Calculated properties

crystal & method & Mo–Ta nearest-neighbour distance [angstrom] \\
\hline
substitutional Mo at the Ta site 4.2 Å below the Si-terminated TaSi2(10-12) surface & rev-vdW-DF2 & 3.21 \\